Computed values

* K2LiCrF6 (Fm-3m, cubic): PBEsol maximum atom-resolved spin moment 2.780 Bohr magnetons
* MnAuO3 (P-1, triclinic): PBEsol (remark: not the ground state; doubtful: the moment doesn't fit the electron count, so bands are partly filled on this k-mesh) maximum atom-resolved spin moment 3.107 Bohr magnetons
* gupeiite (Fe3Si), Mn_{Fe} (next to 4 Fe and 4 Si), 4.17% Mn doping: HSE06 maximum atom-resolved spin moment 3.848 Bohr magnetons
* La2Ti2SiO9 (C2/m, monoclinic), vanadium substitutional on Ti (site 1 of 2), on 1 of 4 sublattice sites: AM05 maximum atom-resolved spin moment 0.812 Bohr magnetons
* CsCl-type ScCo (110), t_film = 13.0 Å: WC maximum atom-resolved spin moment 0.542 Bohr magnetons
* ordered Mg0.25Cd0.75Po (I-42m, tetragonal), In_{Mg}, on 1 of 4 sublattice sites: HSE06 maximum atom-resolved spin moment 0.054 Bohr magnetons
* Ca2SrFeO6 (I4/m, tetragonal): HSE06 (remark: doubtful: the run may have ended in a false, metastable or unconverged electronic or spin state) maximum atom-resolved spin moment 2.928 Bohr magnetons
* LaCu2F6 (010) (C2/m, monoclinic), t_film = 6.1 Å: r2SCAN maximum atom-resolved spin moment 0.655 Bohr magnetons
* ordered In0.5Ga0.5As (R3, rhombohedral), V_{As}[0] (site 1 of 4), 32-atom supercell: r2SCAN+rVV10 maximum atom-resolved spin moment 0.074 Bohr magnetons
* ordered InP0.625As0.375 (P3m1, trigonal), V_{In}[0] (site 2 of 8), 48-atom supercell: r2SCAN maximum atom-resolved spin moment 0.495 Bohr magnetons
* BaSrNiMoO6 (F-43m, cubic): PBEsol+U maximum atom-resolved spin moment 1.783 Bohr magnetons
* ordered Ca2NCl0.5I0.5 (R-3m, rhombohedral), V_{I}[0], 32-atom supercell: HSE06 (remark: doubtful) maximum atom-resolved spin moment 0.010 Bohr magnetons
* HMnNiO3 (Cmc21): r2SCAN maximum atom-resolved spin moment 3.375 Bohr magnetons
* tetragonal PbTiO3 (P4mm, tetragonal), Ga_{Pb}, 16.7% Ga doping: r2SCAN (remark: doubtful: two programs disagree under PBEsol) maximum atom-resolved spin moment 0.396 Bohr magnetons
* Ti4CrC2N3 (R3m, rhombohedral): HSE06 maximum atom-resolved spin moment 2.519 Bohr magnetons
* Y2VO5 (C2/c, monoclinic): PBEsol+U maximum atom-resolved spin moment 0.949 Bohr magnetons
* Ba3NbFe2O9 (P-3m1, trigonal), Co_{Fe}, on 1 of 4 sublattice sites: r2SCAN maximum atom-resolved spin moment 3.667 Bohr magnetons
* Mn4CuS8 (F-43m), (001) surface, 4.6 Å film: HSEsol (remark: not the ground state) maximum atom-resolved spin moment 3.719 Bohr magnetons
* Rh4Ni5 (I4/mmm, tetragonal): HSE06 (remark: doubtful: the run may have ended in a false, metastable or unconverged electronic or spin state) maximum atom-resolved spin moment 1.110 Bohr magnetons
* Fe2MnSnN (P4/mmm, tetragonal): PBEsol (remark: doubtful: a reported test of magnetic order or of stability may not show what is said of it) maximum atom-resolved spin moment 1.598 Bohr magnetons
* NiTi2O5 (001) (Cmcm, orthorhombic), t_film = 9.8 Å: PBEsol maximum atom-resolved spin moment 1.498 Bohr magnetons
* Mg3Nb2O8 (C2/m, monoclinic), F_{O} (next to 1 Nb), on 1 of 16 sublattice sites: HSE06 (remark: doubtful: differences from other cells or methods may come from unequal k-meshes, smearings or other settings) maximum atom-resolved spin moment 0.454 Bohr magnetons
* 6H-Ba4Ta2O9 (P63/m, hexagonal), P_{O} (4-fold site), on 1 of 18 sublattice sites: r2SCAN (remark: doubtful: differences from other cells or methods may come from unequal k-meshes, smearings or other settings) maximum atom-resolved spin moment 0.508 Bohr magnetons
* ordered Ba1.5Ca0.5SrFeO6 (P-4, tetragonal): r2SCAN maximum atom-resolved spin moment 2.470 Bohr magnetons